DFT results

Within r2SCAN meta-GGA, Al₂As₂Ga₃N₃ [C2, no. 5] is found to have a mixing energy relative to Al₅N₃As₂ and Ga₅N₃As₂ in the C2 structure of -41.48 meV per atom.